Computed values

V_O–F complex near the m-HfO2(001)/a-SiO2 interface, z = 0.6 Å into amorphous SiO2, with z = 0 at interface 1
functional: r2SCAN
remark: one site in one model; includes a wider rearrangement of the stack; its depth differs with its charge; the same calculation in HSE06 missed its lab check
E_t − E_V (+1/-1, m-HfO2): 4.25 eV